DFT results

| Formula | Space group | Theory | Field gradient Vzz (Ag) [×10²¹ V/m²] | Field gradient's asymmetry (Ag) |
|---|---|---|---|---|
| C₄H₆AgN₃O₅ | Pnma, No. 62 | r²SCAN+rVV10 | -5.28 | 0.84 |